DFT results

Ge(100)-(2×1):OH,H with one OH and one H per dimer and the OH groups aligned along one side of the row, reaction O-H* + Ta(NMe2)5 → O-Ta(NMe2)4* + HNMe2 (first ligand exchange), 1.28 nm² cell | r2SCAN+rVV10 | ZPE correction to the activation barrier, relative to the adsorbed state -0.06 eV | zero-point energy correction to the transition-state energy relative to the separated reactants -0.03 eV | ZPE shift of the initial-state adsorption energy (before reaction) 0.03 eV | zero-point correction to ΔE_rxn, from the separated reactants to the separated products 0.02 eV